Simulation summary

SCAN run on CuAgMnSiS4 in #82 (remark: doubtful: it includes the strain energy of another functional's geometry) finished: formation energy from the elements = -0.66 eV per atom
DFT (PBEsol) run on Sr3Fe2SnO9 in P-3m1 finished: bulk modulus B_0 = 129 GPa